CsKSnCl6 (F-43m) by PET-MAD-S 1.6 (machine-learned potential) => volume 29.9 Å³ per atom